## TiRuP in P-62m
PBEsol results
electronic density of states near the Fermi level (within about 0.2 eV): 0.750 states/eV per atom

## TaMnRuGa (110) surface in F-43m, No. 216, thickness t = 8.5 Å
r²SCAN results
electronic density of states near the Fermi level (within about 0.2 eV): 0.402 states/eV per atom
spin polarization ratio near the Fermi energy: -33.73 %
max. atomic spin moment ms: 3.669 μ_B

## Rh3BSn (101) surface in P4/mbm, No. 127, thickness t = 10.2 Å
r2SCAN+SOC results
electronic density of states near the Fermi level (within about 0.2 eV): 0.470 states/eV per atom

## Zr3Ti3Ge2Si (10-10) surface in P-62m, No. 189, thickness t = 18.2 Å
optPBE-vdW results
electronic density of states near the Fermi level (within about 0.2 eV): 0.815 states/eV per atom